Simulation summary

Calculations on C on N's site next to a vacancy of Al in wurtzite AlN in P63mc (net spin 0 μB at charge 0 and 1 μB at charge -1, in a metastable form at charge -1) with HSE06 (remark: it has rearranged away from the named sites; one charge is never the lowest (negative U); the same atoms are lower as another defect) yield a transition level above valence band (0/-1) of 4.07 eV and a transition level below conduction band (0/-1) of 1.52 eV.
Calculations on C on the La site in hexagonal La2O3 (total magnetic moment 0 μB for q = +1 and 1 μB for q = 0) with r2SCAN (remark: one charge is never the lowest (negative U); this method missed its lab check) yield a transition level above valence band (+1/0) of 3.94 eV and a transition level below conduction band (+1/0) of 0.29 eV.
Calculations on C on O's site next to Zr on Al's site in α-Al2O3 in R-3c (in its lowest form at each charge) with r2SCAN (remark: not checked against measurements) yield a transition level above valence band (+1/0) of 1.99 eV, a pressure coefficient of the transition level's height above the valence band (+1/0) of 2 meV/GPa and a pressure coefficient of the transition level's depth below the conduction band (+1/0) of 48 meV/GPa.
Calculations on Ir on the B site in c-BN with DD-RSH-CAM (remark: spin-orbit coupling matters here, and is left out; less sure for a partly filled d or f shell) yield a transition level above valence band (+2/+1) of 2.00 eV, a transition level below conduction band (+2/+1) of 4.54 eV, a transition level above valence band (+1/0) of 3.19 eV, a transition level below conduction band (+1/0) of 3.35 eV, a transition level above valence band (0/-1) of 4.12 eV and a transition level below conduction band (0/-1) of 2.42 eV.
With DD-r2SCAN, we obtain for Sn on Si's site next to interstitial Li in α-quartz SiO2 in P3221 (in its lowest form at each charge) (remark: not checked against measurements) a transition level above valence band (+1/0) of 6.61 eV, a pressure coefficient of the transition level's height above the valence band (+1/0) of 120 meV/GPa and a pressure coefficient of the transition level's depth below the conduction band (+1/0) of 9 meV/GPa.
With G0W0@r2SCAN + r2SCAN relaxation energies, we obtain for interstitial Au in α-TeO2 in P41212 (remark: a lower state may be missing; spin-orbit coupling matters here, and is left out; less sure for a partly filled d or f shell; the carriers may be the host's own; an unsure finite-size correction; a charge may not be stable; the host's gap may be too narrow; not converged with the cell's size; not checked against measurements) a transition level above valence band (+3/+2) of 1.05 eV.
Calculations on vanadium on the Ge site in rutile GeO2 in P42/mnm (total magnetic moment 1 μB for q = 0 and 2 μB for q = -1) with HISS (remark: this method missed its lab check) yield a transition level above valence band (0/-1) of 2.86 eV and a transition level below conduction band (0/-1) of 2.17 eV.
With r2SCAN+rVV10 on r2SCAN geometries, we obtain for Co interstitial in a-La2O3 (ground-state site in each structural model, averaged over models) (remark: not checked against measurements; a learned potential made the glass) a transition level above valence band (+2/+1) of 1.48 eV.
Calculations on P on the O site in cubic O3Sc2 in Ia-3 with HSE06 (remark: an unsure finite-size correction; the host's gap may be too narrow; not checked against measurements) yield a transition level above valence band (+7/+5) of 1.37 eV and a transition level below conduction band (+7/+5) of 4.34 eV.
With HSE06, we obtain for a complex of Mg on the Hf site and an O vacancy in HfO4Zr in Pc (O site, 2 Hf + 2 Zr neighbours at a mean 2.19 Å, net moment 1 μB at charge -1 and 0 μB at charge -2, metastable form at charge -1) a transition level above valence band (-1/-2) of 4.34 eV and a transition level below conduction band (-1/-2) of 1.28 eV.
Calculations on a complex of F on the O site and Sc on the Hf site in o-HfO2 in Pca21 (most stable geometry for each charge state) with r2SCAN (remark: not checked against measurements) yield a transition level above valence band (0/-2) of 4.83 eV, a pressure coefficient of the transition level's height above the valence band (0/-2) of 15 meV/GPa and a pressure coefficient of the transition level's depth below the conduction band (0/-2) of -4 meV/GPa.
Calculations on P on the O site in O4SiZr in I41/amd with HSE06 (remark: the host's gap may be too narrow; not checked against measurements) yield a transition level above valence band (+5/+3) of 2.66 eV, a transition level below conduction band (+5/+3) of 3.79 eV, a transition level above valence band (+3/+1) of 2.86 eV, a transition level below conduction band (+3/+1) of 3.59 eV, a transition level above valence band (+1/0) of 3.51 eV and a transition level below conduction band (+1/0) of 2.95 eV.
With HSE06, we obtain for Er on the Zn site in TeZn (remark: the carriers may be the host's own; spin-orbit coupling matters here, and is left out; this method missed its lab check; 4f levels left out) a transition level above valence band (+1/-1) of 2.11 eV and a transition level below conduction band (+1/-1) of 0.22 eV.
Calculations on C on the O site in monoclinic Ga2O3 (4i Wyckoff site, 3 Ga neighbours, mean distance 1.87 Å) with HSE06 (remark: an unsure finite-size correction; the host's gap may be too narrow) yield a transition level above valence band (+6/+4) of 1.76 eV and a transition level below conduction band (+6/+4) of 2.45 eV.
With HSE06, we obtain for K on B's site in cubic BAs in F-43m (remark: not converged with the cell's size) a transition level above valence band (+1/0) of 0.36 eV, a transition level below conduction band (+1/0) of 1.46 eV, a transition level above valence band (0/-1) of 0.94 eV, a transition level below conduction band (0/-1) of 0.89 eV, a transition level above valence band (-1/-2) of 1.44 eV and a transition level below conduction band (-1/-2) of 0.39 eV.
Calculations on Si in an interstitial position in Al2AsSb in P-4m2 (chemically ordered alloy) with r2SCAN+rVV10 with HSE06 band edges (remark: a lower state may be missing; spin-orbit coupling matters here, and is left out) yield a transition level above valence band (+2/0) of 0.92 eV and a transition level below conduction band (+2/0) of 0.42 eV.
Calculations on Gd on the B site in Al7BN8 in Cm (chemically ordered alloy) with r2SCAN with HSE06 band edges + a polaron self-interaction correction (remark: the carriers may be the host's own; the host's gap may be too narrow; 4f levels left out) yield a transition level above valence band (+1/0) of 0.19 eV and a transition level below conduction band (+1/0) of 4.90 eV.
Calculations on a complex of Ca on the La site and H in an interstitial position in rhombohedral AlLaO3 (most stable geometry for each charge state) with DD-r2SCAN (remark: not checked against measurements) yield a transition level above valence band (+1/0) of 0.58 eV.
Calculations on a complex of Sn on the In site and an In vacancy in InP (most stable geometry for each charge state) with HSE06 yield a transition level above valence band (-1/-2) of 0.71 eV, a pressure coefficient of the transition level's height above the valence band (-1/-2) of -34 meV/GPa and a pressure coefficient of the transition level's depth below the conduction band (-1/-2) of 123 meV/GPa.
With r2SCAN with HSE06 band edges, we obtain for vanadium on the In site in Al3As4In in P-43m (chemically ordered alloy) (remark: less sure for a partly filled d or f shell; this method missed its lab check) a transition level above valence band (0/-1) of 1.70 eV and a transition level below conduction band (0/-1) of 0.45 eV.
With r2SCAN with HSE06 band edges, we obtain for Cr on the Al site in Al3GaP4 in P-43m (chemically ordered alloy) (remark: less sure for a partly filled d or f shell; this method missed its lab check) a transition level above valence band (+1/0) of 0.77 eV, a transition level below conduction band (+1/0) of 1.54 eV, a transition level above valence band (0/-1) of 1.56 eV and a transition level below conduction band (0/-1) of 0.75 eV.
Calculations on Sn on the Y site in cubic O3Y2 in Ia-3 (at the Y site with 6 O neighbors (average distance 2.28 Å), spin moment 0 μB in the -1 charge state and 1 μB in the -2 charge state) with r2SCAN (remark: one charge is never the lowest (negative U); this method missed its lab check) yield a transition level above valence band (-1/-2) of 4.64 eV and a transition level below conduction band (-1/-2) of 0.03 eV.
Calculations on Nb on the Ga site in GaN (most stable geometry for each charge state) with DD-r2SCAN (remark: not checked against measurements) yield a transition level above valence band (+1/0) of 3.20 eV, a pressure coefficient of the transition level's height above the valence band (+1/0) of 6 meV/GPa and a pressure coefficient of the transition level's depth below the conduction band (+1/0) of 32 meV/GPa.
With DD-RSH-CAM, we obtain for K on the Cd site in CdMg3Te4 in P-43m (chemically ordered alloy) (remark: spin-orbit coupling matters here, and is left out; not converged with the cell's size; a lower state may be missing; a charge may not be stable; this method missed its lab check) a transition level above valence band (+1/0) of 0.32 eV and a transition level below conduction band (+1/0) of 3.04 eV.
Calculations on a complex of F on the C site and a C vacancy in 4H-CSi in P63mc (C h site and C k site, spin polarization 0 μB at q=+1, 1 μB at q=0, metastable atomic arrangement at q=0) with r2SCAN (remark: it has rearranged away from the named sites; this method missed its lab check) yield a transition level above valence band (+1/0) of 1.94 eV and a transition level below conduction band (+1/0) of 0.66 eV.
Calculations on a complex of substitutional As and Cl in an interstitial position in Si (total magnetic moment 0 μB for q = +2 and 1 μB for q = +1) with HISS (remark: one charge is never the lowest (negative U); the pair isn't bound at some charges; this method missed its lab check) yield a transition level above valence band (+2/+1) of 0.84 eV and a transition level below conduction band (+2/+1) of 0.58 eV.
Calculations on a complex of Al on the Ga site and a Ga vacancy in GaInO4Zn in P2/m (cation-ordered cell, M = 0 μB at charge -1, M = 1 μB at charge -2, metastable structure in charge state -1) with r2SCAN (remark: one charge is never the lowest (negative U); a lower electronic state was found; less sure for a partly filled level; this method missed its lab check) yield a transition level above valence band (-1/-2) of 0.42 eV and a transition level below conduction band (-1/-2) of 1.37 eV.
With DD-r2SCAN, we obtain for a complex of substitutional B and substitutional Ge in diamond (C) (most stable geometry for each charge state) (remark: the pair may not be bound) a transition level above valence band (0/-1) of 1.71 eV, a pressure coefficient of the transition level's height above the valence band (0/-1) of 2 meV/GPa and a pressure coefficient of the transition level's depth below the conduction band (0/-1) of 3 meV/GPa.
Calculations on interstitial Zr in monoclinic O2Zr (total magnetic moment 0 μB for q = +4 and 1 μB for q = +3) with DD-r2SCAN (remark: an unsure charge correction) yield a transition level above valence band (+4/+3) of 3.29 eV and a transition level below conduction band (+4/+3) of 2.72 eV.
Calculations on tungsten atom replacing tellurium in a free-standing 2H-MoTe2 monolayer with HSE06 (remark: the defect holds the carrier little better than the perfect sheet does; such values missed their lab check) yield a transition level above valence band (-1/-2) of 1.82 eV, a transition level below conduction band (-1/-2) of -0.25 eV and a transition level relative to the vacuum level (-1/-2) of -3.40 eV.
With DD-r2SCAN, we obtain for a complex of Ge on the Si site and H in an interstitial position in β-N4Si3 (spin magnetic moments of 1 and 0 μB in charge states -2 and -3, respectively, metastable in charge state -2) (remark: it has rearranged away from the named sites; one charge is never the lowest (negative U); the pair isn't bound at some charges) a transition level above valence band (-2/-3) of 5.22 eV and a transition level below conduction band (-2/-3) of 1.73 eV.